r²SCAN gives trigonal Ga2Al4O9 (P-3c1, trigonal) a magnetic moment of 0.00 μB per atom.

r²SCAN gives tetragonal CaYSe2 (P4/mmm, tetragonal) a resistivity at 300 K of a square wire 8 nm wide in r2SCAN, with any correction for spin-orbit coupling of 37.3 μΩ cm, a Drude lifetime of the electrons at 300 K in r2SCAN, with any correction for spin-orbit coupling of 9.0 fs, a phonon-limited resistivity at 77 K by Ziman's formula in r2SCAN, with any correction for spin-orbit coupling of 4.63 μΩ cm, a plasma energy in r2SCAN, with any correction for spin-orbit coupling of 4.66 eV, a rise of the phonon-limited resistivity with temperature at 300 K in r2SCAN, with any correction for spin-orbit coupling of 0.351 % per K and a ratio of the highest to the lowest resistivity by direction in r2SCAN, with any correction for spin-orbit coupling of 1.37.